First-principles data

| Compound | Symmetry | System | Functional | Result |
|---|---|---|---|---|
| RbAuBr2 | I-42m | - | r²SCAN+rVV10 | density ρ 5.58 g/cm³; energy relative to competing phases 43 meV atom⁻¹; E_coh 2.96 eV atom⁻¹ |
| tetragonal potassium manganese trichloride | P4/mbm, tetragonal | - | DFT-r2SCAN | cell volume per atom 24.5 Å³/atom |
| Rb3NbTe4 | I-43m | - | DFT-HSE06 | theoretical smallest valence-to-conduction band separation at the same k-point 1.74 eV |
| double perovskite Sr₂FeIrO₆ | C2/m, monoclinic | - | DFT-HSE06 | theoretical smallest valence-to-conduction band separation at the same k-point 0.98 eV; density ρ 7.14 g/cm³ |
| trigonal Mg₇Fe₃O₁₀ | P-3m1, trigonal | - | DFT-r2SCAN | magnetization M 0.26 μB per atom |
| orthorhombic EuCr₂SiB₅ | Imm2, orthorhombic | - | DFT-PBE | E_form -0.36 eV atom⁻¹ |
| BOCl | Pca21 | no spin | r²SCAN+rVV10 | theoretical smallest valence-to-conduction band separation at the same k-point 6.73 eV |
| orthorhombic Hg₃OCl₂ | Imma, orthorhombic | - | DFT-HSE06 | theoretical band-gap energy 1.27 eV |
| tetragonal K₂WCl₄ | P4/mmm, tetragonal | - | r²SCAN+U | highest magnetic moment on any atom 2.31 Bohr magnetons; magnetisation μ0M 0.00 T; energy change from FM to the most stable non-FM ordering -147 meV per magnetic atom |
| trigonal Ti₃HC₂O₂ | P-3m1, trigonal | - | DFT-PBE | cell volume per atom 9.6 Å³/atom |
| trigonal YMg₂Ir₃ | P-3m1, trigonal | - | DFT-r2SCAN | cell volume per atom 16.6 Å³/atom |
| orthorhombic CoB₃P₅ | Pmma, orthorhombic | no spin | DFT-PBE | E_form -0.40 eV atom⁻¹ |
| triclinic PdS₂Br₆ | P-1, triclinic | - | DFT-HSE06 | theoretical band-gap energy 2.28 eV |
| orthorhombic BaBiAuTe₃ | Cmcm, orthorhombic | - | r²SCAN+rVV10 | density ρ 7.94 g/cm³; E_coh 3.48 eV atom⁻¹ |
| Li2MgS2 | P-3m1 | - | r²SCANh | theoretical band-gap energy 4.79 eV |
| rhombohedral CoReF₆ | R-3, rhombohedral | - | DFT-r2SCAN | E_form -2.30 eV atom⁻¹ |